Calculated properties

formula	system	functional	remark	result
adsorbate-free Rh (111) facet	Si atom (in CH3Cl2Si; bonded to C and 2 Cl, and to Rh of the surface) of reacted SiMeCl3 (split into CH3Cl2Si (on Rh) and Cl (on Rh)), coverage = 1.01/nm2	RPBE ΔSCF on r2SCAN+rVV10 geometries	not checked against measurements; other products may be lower	core-level Si 2p3/2 binding-energy shift (relative to Si bonded to C and 3 Cl in gaseous SiMeCl3, after adding the adsorbate-free surface's work function) -3.10 eV
amorphous SiO<sub>2</sub> with 4.1 OH groups/nm²	Si atom (bonded to 2 Cl, and to O of the surface) of intact adsorbed SiCl2, coverage = 0.69/nm2	r2SCAN ΔSCF on r2SCAN+rVV10 geometries	not checked against measurements; one small patch, and a learned potential made the glass; the surface is metastable, as it has a lower form; at best metastable, as a reacted form is lower	Si 2p3/2 binding energy shift relative to Si bonded to 2 Cl in gas-phase SiCl<sub>2</sub> -1.38 eV; Si 2p3/2 CLS in the initial-state approximation, relative to Si bonded to 2 Cl in an isolated SiCl<sub>2</sub> molecule -0.55 eV; screening contribution to the Si 2p3/2 binding energy shift with respect to Si bound to 2 Cl atoms in gaseous SiCl<sub>2</sub> -0.83 eV
clean amorphous InGaZnO<sub>4</sub> surface	Si atom (bonded to 2 N and 2 C) of intact adsorbed SiMe2(NMe2)2, coverage = 0.86/nm2	PBEsol ΔSCF on r2SCAN+rVV10 geometries	not checked against measurements; one small patch, and a learned potential made the glass	Si 2p3/2 binding energy shift with respect to Si bound to 2 N and 2 C in gas-phase bis(dimethylamino)dimethylsilane 1.86 eV
clean m-HfO<sub>2</sub>(-111)	Si atom (in Cl3Si; bonded to 3 Cl, and to O of the surface) of reacted SiCl4 (split into Cl3Si (on Hf and O) and Cl (on Hf)), coverage = 0.76/nm2	PBEsol ΔSCF on r2SCAN+rVV10 geometries	not checked against measurements; other products may be lower	Si 2p3/2 binding energy shift relative to Si bonded to 4 Cl in gas-phase SiCl<sub>4</sub> -1.20 eV
adsorbate-free Ru (0001) facet	Si atom (bonded to O and 3 C) of intact adsorbed SiMe3(OEt), coverage = 0.99/nm2	r2SCAN ΔSCF on r2SCAN+rVV10 geometries	not checked against measurements; at best metastable, as a reacted form is lower; the hole is probably overscreened in this small cell	core-level Si 2p3/2 binding-energy shift (relative to Si bonded to O and 3 C in gaseous SiMe3(OEt), after adding the adsorbate-free surface's work function) 0.16 eV; final-state (screening) part of the Si 2p3/2 shift (relative to Si bonded to O and 3 C in gaseous SiMe3(OEt), after adding the adsorbate-free surface's work function) -1.77 eV
bare RuAl(110)	Si atom (in SiH; bonded to H, and to 2 Ru of the surface) of reacted SiH2 (split into SiH (on Ru) and H (on Ru)), coverage 1.00 per nm²	r2SCAN ΔSCF on r2SCAN+rVV10 geometries	not checked against measurements; other products may be lower	XPS chemical shift of Si 2p3/2 vs. Si bonded to 2 H in SiH<sub>2</sub>(g) (adsorbate-free surface work function added) -4.37 eV; silicon 2p3/2 chemical shift (initial-state part, relative to silicon bonded to 2 H in SiH<sub>2</sub> vapour, after adding the work function of the surface without adsorbates) 0.10 eV; final-state (FS) term of the Si 2p3/2 CLS (ref. Si bound to 2 H in SiH<sub>2</sub> gas, adsorbate-free surface WF added) -4.47 eV
Si(100)-(2×1), with one H on each dimer atom	Si atom (in C8H11O2Si; bonded to 2 O and C, and to Si of the surface) of the adsorbed product of the step Si-H* + SiPh(OMe)3 → Si-SiPh(OMe)2* + MeOH, coverage 0.85 per nm²	r2SCAN ΔSCF on r2SCAN+rVV10 geometries	not checked against measurements; the product may have lower forms	core-level Si 2p3/2 binding-energy shift (relative to Si bonded to 3 O and C in gaseous SiPh(OMe)3) -1.55 eV; initial-state part of the Si 2p3/2 shift (relative to Si bonded to 3 O and C in gaseous SiPh(OMe)3) 0.42 eV; final-state (screening) part of the Si 2p3/2 shift (relative to Si bonded to 3 O and C in gaseous SiPh(OMe)3) -1.97 eV
adsorbate-free Cu (111) facet	Si atom (in CH3Cl2Si; bonded to C and 2 Cl, and to Cu of the surface) of reacted SiMeCl3 (split into CH3Cl2Si (on Cu) and Cl (on Cu)), coverage = 1.14/nm2	r2SCAN ΔSCF on r2SCAN+rVV10 geometries	not checked against measurements; other products may be lower	core-level Si 2p3/2 binding-energy shift (relative to Si bonded to C and 3 Cl in gaseous SiMeCl3, after adding the adsorbate-free surface's work function) -3.43 eV; initial-state part of the Si 2p3/2 shift (relative to Si bonded to C and 3 Cl in gaseous SiMeCl3, after adding the adsorbate-free surface's work function) -0.61 eV; final-state (screening) part of the Si 2p3/2 shift (relative to Si bonded to C and 3 Cl in gaseous SiMeCl3, after adding the adsorbate-free surface's work function) -2.82 eV
pristine TiN (100) facet	Si atom (bonded to O and 3 C) of intact adsorbed SiMe3(OMe), coverage = 0.86/nm2	RPBE ΔSCF on r2SCAN+rVV10 geometries	not checked against measurements; the hole is probably overscreened in this small cell	core-level Si 2p3/2 binding-energy shift (relative to Si bonded to O and 3 C in gaseous SiMe3(OMe), after adding the adsorbate-free surface's work function) -0.90 eV
adsorbate-free Mo (110) facet	Si atom (in SiH; bonded to H, and to 4 Mo of the surface) of reacted SiHCl3 (split into SiH (on Mo) and 3 × Cl (on Mo)), coverage = 0.89/nm2	PBEsol ΔSCF on r2SCAN+rVV10 geometries	not checked against measurements; other products may be lower	Si 2p3/2 core-level shift relative to Si bonded to H and 3 Cl in gas-phase SiHCl<sub>3</sub>, with the work function of the adsorbate-free surface added -5.73 eV
bare α-Al2O3(0001)	Si atom (in H8NSi3; bonded to 3 H and N; one of 2 alike) of reacted trisilylamine (split into H8NSi3 (on Al and O) and H (on Al)), coverage 0.73 per nm²	r2SCAN ΔSCF on r2SCAN+rVV10 geometries	not checked against measurements; other products may be lower	Si 2p3/2 BE shift from the gas-phase SiH<sub>3</sub>(NSi<sub>2</sub>H<sub>6</sub>) value for Si with bonds to 3 H and N -1.48 eV; initial-state part of the Si 2p3/2 shift (relative to Si bonded to 3 H and N in gaseous SiH3(NSi2H6)) -0.53 eV; final-state (screening) part of the Si 2p3/2 shift (relative to Si bonded to 3 H and N in gaseous SiH3(NSi2H6)) -0.95 eV
NH<sub>2</sub>/NH-terminated a-Si<sub>3</sub>N<sub>4</sub> (4.3 NH<sub>2</sub> nm⁻², 4.3 NH nm⁻²)	Si atom (bonded to 3 Cl and Si) of intact adsorbed Si2Cl6, coverage = 0.86/nm2	HSE06 ΔSCF on r2SCAN+rVV10 geometries	not checked against measurements; one small patch, and a learned potential made the glass; the surface is metastable, as it has a lower form	Si 2p3/2 core-level shift (CLS) from the line of Si with bonds to 3 Cl and to Si in gas-phase Si<sub>2</sub>Cl<sub>6</sub> -2.53 eV
bare W(110)	Si atom (bonded to N and 3 C) of intact adsorbed SiMe3(NMe2), coverage 0.88 per nm²	PBEsol ΔSCF on r2SCAN+rVV10 geometries	not checked against measurements	core-level Si 2p3/2 binding-energy shift (relative to Si bonded to N and 3 C in gaseous SiMe3(NMe2), after adding the adsorbate-free surface's work function) 0.28 eV